Computed values

Crystal, Space group, Functional, Shear modulus [GPa], E [GPa], Lateral contraction ratio ν, ρ [g cm⁻³], Hydrostatic bulk modulus [GPa], Universal anisotropy index A^U, observed
InPt2Ge2, "C2/m, monoclinic", r2SCAN, 42.7, 115, 0.34, 11.6, 118, 0.93, -
YAlTiO5, Pbam, r2SCAN, 92.5, 239, 0.29, 4.63, 185, 0.22, -
Zr2N2Se, "P-3m1, trigonal", r2SCAN, 83.6, 213, 0.28, 6.26, 158, 0.23, -
ZrNb3, Immm, r2SCAN, 30.8, 86.3, 0.40, 8.02, 144, 1.2, "Nb0.75Zr0.25 (alloy, Im-3m): Young's modulus 84.8 GPa (polycrystal, 300 K, 0.25 mm wire)"
Pd6PtIn, C2/m, r2SCAN, 51.3, 141, 0.37, 12.7, 183, 1.6, -
Al5Au2Ca, "Immm, orthorhombic", r2SCAN, 48.8, 125, 0.28, 6.27, 92.7, 0.06, -
GaPd6Sb, "P4/mmm, tetragonal", r2SCAN, 56.4, 152, 0.35, 11.2, 171, 0.41, -
CoZrScSi2, "C2/m, monoclinic", r2SCAN, 97.8, 239, 0.22, 5.25, 142, 0.07, -